[r2SCAN+U+rVV10] TlNiVBr6 in C2: minimum vanadium–bromine bond distance d_min = 2.52 angstrom, minimum nickel–bromine bond distance d_min = 2.55 angstrom, minimum thallium–bromine bond distance d_min = 3.22 angstrom
[r2SCAN meta-GGA] La8GaGe2 in C2/m: minimum lanthanum–gallium bond distance d_min = 3.14 angstrom, minimum lanthanum–germanium bond distance d_min = 3.18 angstrom
[r2SCAN meta-GGA] CaRhGe2 in Cmcm: minimum rhodium–germanium bond distance d_min = 2.54 angstrom, minimum calcium–rhodium bond distance d_min = 2.95 angstrom
[r2SCAN meta-GGA] Hf3SnB in Cmcm: minimum hafnium–boron bond distance d_min = 2.34 angstrom, minimum hafnium–tin bond distance d_min = 2.98 angstrom